Simulation summary

IrNb15N16 (Fmm2), no spin by r2SCAN meta-GGA → E_form -1.1 eV atom⁻¹
Y4Pt3 (#220) by DFT (PBEsol) → net magnetic moment μ 0.0 μB per atom
Sr2NbN3 (#15) by HSE06 hybrid DFT → calculated minimum direct band gap 3.41 eV, calculated Eg^SOC 3.36 eV
BiSc3S6 (#11) by HSE06 hybrid DFT → calculated minimum direct band gap 2.43 eV, calculated Eg^SOC 2.01 eV, mass density 4.27 g/cm³, energy above the convex hull of competing phases 49 meV per atom